DFT results

rhombohedral TaHfC2 (R-3m, #166) by DFT (r2SCAN) -> average partial charge on hafnium by Bader partitioning 2.03 e, average partial charge on tantalum by Bader partitioning 2.04 e, average partial charge on carbon by Bader partitioning -2.04 e
triclinic C12H12O3 (P-1, #2) by r2SCAN+rVV10 -> average partial charge on carbon by Bader partitioning 0.19 e, average partial charge on hydrogen by Bader partitioning 0.10 e, average partial charge on oxygen by Bader partitioning -1.18 e
cubic NpScBa2O6 (Fm-3m, #225) by r2SCAN+U -> average partial charge on barium by Bader partitioning 1.59 e, average partial charge on scandium by Bader partitioning 2.10 e, average partial charge on neptunium by Bader partitioning 2.63 e, average partial charge on oxygen by Bader partitioning -1.32 e
monoclinic Pd2CsCl8 (P2/m, #10) by r2SCAN+rVV10 -> average partial charge on cesium by Bader partitioning 0.89 e, average partial charge on palladium by Bader partitioning 0.97 e, average partial charge on chlorine by Bader partitioning -0.35 e
Y2CuTiS5 (Cmc21) by DFT (r2SCAN) -> average partial charge on yttrium by Bader partitioning 2.02 e, average partial charge on copper by Bader partitioning 0.48 e, average partial charge on titanium by Bader partitioning 1.66 e, average partial charge on sulfur by Bader partitioning -1.24 e
Cr3Co2N (P4132) by DFT (r2SCAN) -> average partial charge on chromium by Bader partitioning 0.86 e, average partial charge on cobalt by Bader partitioning -0.49 e, average partial charge on nitrogen by Bader partitioning -1.60 e
orthorhombic InBi2AgS5 (Cmc21, #36) by DFT (r2SCAN) -> average partial charge on silver by Bader partitioning 0.43 e, average partial charge on bismuth by Bader partitioning 1.32 e, average partial charge on indium by Bader partitioning 1.42 e, average partial charge on sulfur by Bader partitioning -0.90 e
tetragonal Co5Fe3 (I4mm, #107) by DFT (r2SCAN) -> average partial charge on iron by Bader partitioning 0.18 e, average partial charge on cobalt by Bader partitioning -0.11 e
trigonal CuLiCs2F6 (P-3m1, #164) by DFT (r2SCAN) -> average partial charge on cesium by Bader partitioning 0.94 e, average partial charge on lithium by Bader partitioning 0.91 e, average partial charge on copper by Bader partitioning 1.70 e, average partial charge on fluorine by Bader partitioning -0.75 e
orthorhombic IrY2Si (Amm2, #38) by DFT (r2SCAN) -> average partial charge on yttrium by Bader partitioning 1.64 e, average partial charge on iridium by Bader partitioning -2.31 e, average partial charge on silicon by Bader partitioning -0.97 e
orthorhombic Ga3LaGe (Cmcm, #63) by DFT (r2SCAN) -> average partial charge on lanthanum by Bader partitioning 1.50 e, average partial charge on gallium by Bader partitioning -0.27 e, average partial charge on germanium by Bader partitioning -0.69 e
rhombohedral SnRu4Sc3 (R-3m, #166) by DFT (r2SCAN) -> average partial charge on scandium by Bader partitioning 1.51 e, average partial charge on ruthenium by Bader partitioning -1.21 e, average partial charge on tin by Bader partitioning 0.32 e
monoclinic C12H9FOS2 (P21, #4) by r2SCAN+rVV10 -> average partial charge on carbon by Bader partitioning 0.04 e, average partial charge on hydrogen by Bader partitioning 0.09 e, average partial charge on oxygen by Bader partitioning -1.19 e, average partial charge on sulfur by Bader partitioning 0.29 e, average partial charge on fluorine by Bader partitioning -0.69 e
rhombohedral SnNp3K3S8 (R-3m, #166) by r2SCAN+rVV10 -> average partial charge on potassium by Bader partitioning 0.82 e, average partial charge on neptunium by Bader partitioning 1.92 e, average partial charge on tin by Bader partitioning 1.46 e, average partial charge on sulfur by Bader partitioning -1.21 e
Rb2GeTeSe2 (C2/m) by r2SCAN+rVV10 -> average partial charge on rubidium by Bader partitioning 0.81 e, average partial charge on germanium by Bader partitioning 0.87 e, average partial charge on tellurium by Bader partitioning -0.73 e, average partial charge on selenium by Bader partitioning -0.88 e
monoclinic CaHAsO4 (P2/c, #13) by DFT (r2SCAN) -> average partial charge on calcium by Bader partitioning 1.67 e, average partial charge on hydrogen by Bader partitioning 0.64 e, average partial charge on arsenic by Bader partitioning 2.83 e, average partial charge on oxygen by Bader partitioning -1.29 e
RbK3Au2Sb2 (Pm) by r2SCAN+rVV10 -> average partial charge on rubidium by Bader partitioning 0.73 e, average partial charge on potassium by Bader partitioning 0.76 e, average partial charge on gold by Bader partitioning -0.70 e, average partial charge on antimony by Bader partitioning -0.80 e
cubic InMnV6 (Pm-3, #200) by DFT (r2SCAN) -> average partial charge on vanadium by Bader partitioning 0.34 e, average partial charge on manganese by Bader partitioning -0.88 e, average partial charge on indium by Bader partitioning -1.13 e
orthorhombic Ir5Fe3 (Cmmm, #65) by DFT (r2SCAN) -> average partial charge on iron by Bader partitioning 0.82 e, average partial charge on iridium by Bader partitioning -0.49 e
monoclinic SnBaS3 (C2/c, #15) by r2SCAN+rVV10 -> average partial charge on barium by Bader partitioning 1.55 e, average partial charge on tin by Bader partitioning 1.68 e, average partial charge on sulfur by Bader partitioning -1.08 e
half-Heusler LaPtBi (F-43m) by r2SCAN+rVV10 -> average partial charge on lanthanum by Bader partitioning 1.56 e, average partial charge on platinum by Bader partitioning -1.30 e, average partial charge on bismuth by Bader partitioning -0.26 e
rhombohedral AlMg3La4 (R-3m, #166) by DFT (r2SCAN) -> average partial charge on lanthanum by Bader partitioning 0.77 e, average partial charge on magnesium by Bader partitioning -0.46 e, average partial charge on aluminum by Bader partitioning -1.73 e
tetragonal SnNi12Mn3 (P4/mmm, #123) by DFT (r2SCAN) -> average partial charge on manganese by Bader partitioning 0.68 e, average partial charge on nickel by Bader partitioning -0.22 e, average partial charge on tin by Bader partitioning 0.56 e
V3GeC (Cmcm) by DFT (r2SCAN) -> average partial charge on vanadium by Bader partitioning 1.05 e, average partial charge on germanium by Bader partitioning -1.29 e, average partial charge on carbon by Bader partitioning -1.85 e
rhombohedral Bi2AuCa4 (R-3m, #166) by r2SCAN+rVV10 -> average partial charge on calcium by Bader partitioning 1.35 e, average partial charge on gold by Bader partitioning -1.43 e, average partial charge on bismuth by Bader partitioning -1.98 e
AsP3 (Pm) by r2SCAN+rVV10 -> average partial charge on arsenic by Bader partitioning 0.21 e, average partial charge on phosphorus by Bader partitioning -0.07 e
Ti5WIr4 (P4/mmm) by DFT (r2SCAN) -> average partial charge on titanium by Bader partitioning 1.48 e, average partial charge on tungsten by Bader partitioning -1.09 e, average partial charge on iridium by Bader partitioning -1.57 e
tetragonal Y5PS4 (I4/m, #87) by DFT (r2SCAN) -> average partial charge on yttrium by Bader partitioning 1.76 e, average partial charge on phosphorus by Bader partitioning -2.12 e, average partial charge on sulfur by Bader partitioning -1.67 e
TmCoO3 (Pnma) by r2SCAN+U -> average partial charge on thulium by Bader partitioning 2.21 e, average partial charge on cobalt by Bader partitioning 1.49 e, average partial charge on oxygen by Bader partitioning -1.24 e
rhombohedral LuFrPo2 (R-3m, #166) by r2SCAN+rVV10 -> average partial charge on francium by Bader partitioning 0.73 e, average partial charge on lutetium by Bader partitioning 1.76 e, average partial charge on polonium by Bader partitioning -1.25 e
tetragonal Au4Pd4Sc (I4/mmm, #139) by DFT (r2SCAN) -> average partial charge on scandium by Bader partitioning 1.72 e, average partial charge on palladium by Bader partitioning -0.10 e, average partial charge on gold by Bader partitioning -0.33 e
SrMg2In2 (P4/nmm) by DFT (r2SCAN) -> average partial charge on strontium by Bader partitioning 1.35 e, average partial charge on magnesium by Bader partitioning 1.28 e, average partial charge on indium by Bader partitioning -1.96 e